Formula & Space group & Functional & Result \\
\hline
Ba$_3$CaPdO$_6$ & R$\bar{3}$c & DFT (r2SCAN) & electron density of states mass 8.6 m_e; effective density of conduction states at 300 K 6.3e+20 per cm³; distance to the next conduction band 0.00 eV; hole mass 2.5 m_e; hole density of states mass 2.4 m_e; effective density of valence states at 300 K 9.4e+19 per cm³ \\
La₃CeCu₂O₈ & P4mm & r2SCAN+U & spin polarisation of current -13 % \\